DFT results

## SrZn3Ga9 (space group #2), neutral hydrogen interstitial (H_{i}), 26-atom supercell, elemental reference states
r2SCAN meta-GGA results
defect formation enthalpy ΔH_f: 0.34 eV

## Sr2Ga2Al(010) surface (space group #12), film 9.2 angstroms in thickness
HSE06 hybrid DFT results
remark: doubtful: it includes the strain energy of another functional's geometry
surface energy γ: 0.80 J m⁻²